Computed values

| Formula | Space group | System | Functional | Remark | Result |
|---|---|---|---|---|---|
| alpha-quartz SiO2 | P3_221, no. 154 | C atom occupying an O lattice site, charge -1, C1 symmetry, atom: the defect's C, with 2 Si as neighbours | DFT (r2SCAN) | - | Einstein frequency along the stiffest axis (all other atoms fixed) 1039 1/cm; single-atom vibrational frequency along the axis of intermediate stiffness with all other atoms frozen 523 1/cm; Einstein wavenumber along the softest principal axis (all other atoms fixed) 332 1/cm |
| 4H-SiC | P6_3mc, no. 186 | defect pair of a Cl atom occupying a C lattice site and a B atom occupying a Si lattice site, 4H polytype, charge 0, C1 symmetry, atom: the defect's B, with 3 C as neighbours | RPBE at r2SCAN's lattice | - | Einstein frequency along the stiffest axis (all other atoms fixed) 756 1/cm |
| InGaZnO4 | P2/m, no. 10 | defect pair of an O interstitial and an O interstitial, Ga and Zn ordered in rows, charge -2, C1 symmetry, atom: the defect's O nearest to O, with 1 O, 1 Ga and 2 Zn as neighbours | DFT (r2SCAN) | the structure may be metastable in r2SCAN; may depend on the cell's size and k-points | Einstein frequency along the stiffest axis (all other atoms fixed) 671 1/cm; single-atom vibrational frequency along the axis of intermediate stiffness with all other atoms frozen 531 1/cm; Einstein wavenumber along the softest principal axis (all other atoms fixed) 290 1/cm |
| Si-I | - | defect pair of C at a substitutional site and Au at a substitutional site, charge -1, C3v symmetry, atom: the defect's C, with 3 Si and 1 Au as neighbours | DFT (r2SCAN) | - | Einstein frequency along the stiffest axis (all other atoms fixed) 624 1/cm; single-atom vibrational frequency along the axis of intermediate stiffness with all other atoms frozen 623 1/cm; Einstein wavenumber along the softest principal axis (all other atoms fixed) 456 1/cm |
| monoclinic ZrO2 | P21/c | C on O's site, charge -2, at a 4-fold site of O, C1 symmetry, atom: the defect's C, with 4 Zr as neighbours | DFT (r2SCAN) | - | Einstein frequency along the stiffest axis (all other atoms fixed) 762 1/cm; single-atom vibrational frequency along the axis of intermediate stiffness with all other atoms frozen 662 1/cm; Einstein wavenumber along the softest principal axis (all other atoms fixed) 617 1/cm |
| bixbyite In2O3 | Ia-3, no. 206 | defect pair of an O interstitial and a Zr atom occupying an In lattice site, charge +1, C1 symmetry, atom: the defect's O, with 1 O, 1 Zr and 1 In as neighbours | DFT (r2SCAN) | - | Einstein frequency along the stiffest axis (all other atoms fixed) 712 1/cm; single-atom vibrational frequency along the axis of intermediate stiffness with all other atoms frozen 525 1/cm; Einstein wavenumber along the softest principal axis (all other atoms fixed) 244 1/cm |
| monoclinic HfO2 | P2_1/c, no. 14 | defect pair of a Si atom occupying a Hf lattice site and a Ba atom occupying a Hf lattice site, charge -2, C1 symmetry, atom: the defect's Si, with 5 O as neighbours | DFT (r2SCAN) | - | Einstein frequency along the stiffest axis (all other atoms fixed) 631 1/cm; single-atom vibrational frequency along the axis of intermediate stiffness with all other atoms frozen 552 1/cm; Einstein wavenumber along the softest principal axis (all other atoms fixed) 352 1/cm |
| wurtzite GaN | - | defect pair of a P atom occupying a N lattice site and a Ca atom occupying a Ga lattice site, charge +1, C1 symmetry, atom: the defect's P, with 1 N, 3 Ga and 1 Ca as neighbours | DFT (r2SCAN) | - | Einstein frequency along the stiffest axis (all other atoms fixed) 501 1/cm; single-atom vibrational frequency along the axis of intermediate stiffness with all other atoms frozen 419 1/cm; Einstein wavenumber along the softest principal axis (all other atoms fixed) 392 1/cm |
| beta-Si3N4 | - | defect pair of O at an interstitial site and a C atom occupying a N lattice site, charge 0, Cs symmetry, atom: the defect's C, with 1 O and 3 Si as neighbours | PBEsol at r2SCAN's lattice | - | Einstein frequency along the stiffest axis (all other atoms fixed) 864 1/cm |
| corundum (Al2O3) | - | defect pair of a N atom occupying an O lattice site and a N atom occupying an O lattice site, charge +2, C1 symmetry, atom: the other of the defect's two N, with 1 N and 3 Al as neighbours | DFT (r2SCAN) | - | Einstein frequency along the stiffest axis (all other atoms fixed) 976 1/cm; single-atom vibrational frequency along the axis of intermediate stiffness with all other atoms frozen 560 1/cm; Einstein wavenumber along the softest principal axis (all other atoms fixed) 464 1/cm |
| h-BN | P63/mmc | Si on B's site next to interstitial H, at the measured lattice, charge 0, C3v symmetry, atom: the defect's H, with 1 Si as neighbours | DFT (r2SCAN) | - | Einstein frequency along the stiffest axis (all other atoms fixed) 2501 1/cm; single-atom vibrational frequency along the axis of intermediate stiffness with all other atoms frozen 790 1/cm; Einstein wavenumber along the softest principal axis (all other atoms fixed) 786 1/cm |
| diamond-cubic Ge | Fd-3m, no. 227 | defect pair of H at an interstitial site and Si at a substitutional site, at the measured lattice, charge +1, C3v symmetry, atom: the defect's H, with 1 Si and 1 Ge as neighbours | DFT (r2SCAN) | - | Einstein frequency along the stiffest axis (all other atoms fixed) 1953 1/cm; single-atom vibrational frequency along the axis of intermediate stiffness with all other atoms frozen 354 1/cm; Einstein wavenumber along the softest principal axis (all other atoms fixed) 353 1/cm |
| beta-Ga2O3 | C2/m | C on O's site next to Ti on Ga's site, charge +1, at a 3-fold site of O and a 6-fold site of Ga, Cs symmetry, atom: the defect's C, with 1 O, 2 Ga and 1 Ti as neighbours | HSE06 at r2SCAN's lattice | - | Einstein frequency along the stiffest axis (all other atoms fixed) 751 1/cm |
| 2H-WSe2 | - | defect pair of H at an interstitial site and a P atom occupying a Se lattice site, 2H polytype, at the measured lattice, charge 0, C3v symmetry, atom: the defect's P, with 1 H and 3 W as neighbours | DFT (r2SCAN) | - | Einstein frequency along the stiffest axis (all other atoms fixed) 575 1/cm; single-atom vibrational frequency along the axis of intermediate stiffness with all other atoms frozen 382 1/cm; Einstein wavenumber along the softest principal axis (all other atoms fixed) 380 1/cm |